DFT results

At the PET-OMat-S (machine-learned potential) level, Ba3Hf3As5P (space group Cm) shows a compression modulus of 66 GPa.
At the DFT (PBEsol) level, Au3Sn2Bi2 (space group C2/m) shows a compression modulus of 70 GPa.
At the PET-OMat-S (machine-learned potential) level, AuAg4In (space group P3m1) shows a compression modulus of 79 GPa.
At the PET-OMat-S (machine-learned potential) level, PtCo2RuAl4 (space group I4/mmm) shows a compression modulus of 184 GPa.
At the MACE-MPA-0 (machine-learned potential) level, Ni4Cu (space group I4/mmm) shows a compression modulus of 188 GPa.
According to r2SCAN meta-GGA, InAl2C (space group P63/mmc) has a compression modulus of 109 GPa.
According to DFT (PBEsol), BeCd2ZnS4 (space group R3m, No. 160) has a compression modulus of 69 GPa.
At the HSE06+D3 level, Ag2TeI6 (space group R-3, No. 148) shows a compression modulus of 11 GPa.
According to DFT (PBEsol), Rh3Zn2Sb (space group P-3m1) has a compression modulus of 193 GPa.
According to DFT (PBEsol), Y2Rh2Zn (space group Immm) has a compression modulus of 116 GPa.
According to PET-OMat-S (machine-learned potential), Sc2IrNi3 (space group R-3m, No. 166) has a compression modulus of 156 GPa.
According to DFT (PBEsol), TaW4Mo (space group P21/m) has a compression modulus of 297 GPa.